| formula | symmetry | system | functional | result |
|---|---|---|---|---|
| rhombohedral Ga3AlP2As2 | R3m | - | r²SCAN+SOC | enthalpy of formation -0.53 eV/atom |
| orthorhombic Ti2ZrMoC4 | Pmmm | - | r²SCAN+SOC | electronic density of states near the Fermi level (within about 0.2 eV) 0.366 states/eV per atom |
| LiLuC2O6 | R-3 | +1.6% uniaxial strain along [0001] | r²SCAN | lattice parameter a 4.787 Å; c lattice constant 15.87 Å; crystallographic density Dx 4.778 g/cm^3; average nearest-neighbor distance ⟨dNN⟩ 1.470 Å; shortest center-to-vertex distance in the Li coordination polyhedron 2.188 Å; longest Li–neighbour distance in the first coordination sphere 2.188 Å |
| monoclinic HfVSi2O7 | C2 | at 3 GPa | BEEF-vdW | magnetic moment 0.27 Bohr magnetons per atom |